compound	space group	theory	remark	result
AlY3N	Pm-3m, cubic	PET-OMAD-S (machine-learned potential)	without LO-TO splitting	top optical phonon 416 cm⁻¹
AlCrCl6	R-3, rhombohedral	DFT (PBEsol)	-	bulk modulus 42 GPa